DFT results

We ran r2SCAN+rVV10 shifted to the HSE06 gap on I₂Se₂U in P1̄, #2 and found that its refractive index at 589 nm (at 14° from c) is 2.39, its refractive index at 589 nm (at 24° from b) is 2.57 and its refractive index at 589 nm (at 59° from a) is 2.64.
We ran r2SCAN shifted to the HSE06 gap on MgTeO$_{4}$ in Pnc2 and found that its refractive index at 589 nm (along a) is 1.95, its refractive index at 589 nm (along b) is 1.94 and its refractive index at 589 nm (along c) is 1.93.
We ran r2SCAN+U shifted to the HSE06 gap on PaNbMoO$_{6}$ in P-31c and found that its refractive index at 589 nm (across c) is 2.56 and its refractive index at 589 nm (along c) is 2.09.
We ran r2SCAN shifted to the HSE06 gap on Mg(HF$_{2}$)$_{2}$ in Fddd and found that its refractive index at 589 nm (along a) is 1.43, its refractive index at 589 nm (along b) is 1.41 and its refractive index at 589 nm (along c) is 1.36.
We ran r2SCAN shifted to the HSE06 gap on KCd$_{2}$RhF$_{8}$ in P2/m and found that its refractive index at 589 nm (at 13° from a) is 1.58, its refractive index at 589 nm (along b) is 1.60 and its refractive index at 589 nm (at 12° from c) is 1.62.
We ran r2SCAN+U+rVV10 shifted to the HSE06 gap on CdVCl$_{4}$ in C2/m and found that its refractive index at 589 nm (perpendicular to the bc plane) is 1.85, its refractive index at 589 nm (along b) is 1.92 and its refractive index at 589 nm (along c) is 1.94.
We ran r2SCAN+rVV10 shifted to the HSE06 gap on BaPtS$_{2}$ in Cmcm and found that its refractive index at 589 nm (along a) is 2.98, its refractive index at 589 nm (along b) is 2.47 and its refractive index at 589 nm (along c) is 3.27.
When Ba$_{2}$(NO$_{3}$)(OH)$_{3}$ in P-62m is calculated with r2SCAN shifted to the HSE06 gap, the refractive index at 589 nm (across c) is 1.71 and the refractive index at 589 nm (along c) is 1.61.
When Dion–Jacobson CsLaTa$_{2}$O$_{7}$ is calculated with r2SCAN shifted to the HSE06 gap, the refractive index at 589 nm (across c) is 1.98 and the refractive index at 589 nm (along c) is 2.03.
We ran r2SCAN+rVV10 shifted to the HSE06 gap on C$_{17}$H$_{14}$O$_{3}$ in Cmc2$_{1}$ and found that its refractive index at 589 nm (along a) is 2.14, its refractive index at 589 nm (along b) is 1.95 and its refractive index at 589 nm (along c) is 1.61.
We ran r2SCAN+rVV10 shifted to the HSE06 gap on C$_{10}$H$_{9}$N$_{3}$O$_{4}$ in P-1 and found that its refractive index at 589 nm (at 33° from b) is 1.57, its refractive index at 589 nm (at 23° from c) is 2.08 and its refractive index at 589 nm (at 58° from a) is 2.35.
We ran r2SCAN+rVV10 shifted to the HSE06 gap on BaYCuTe$_{2}$Se in Cmcm and found that its refractive index at 589 nm (along a) is 3.14, its refractive index at 589 nm (along b) is 3.21 and its refractive index at 589 nm (along c) is 3.08.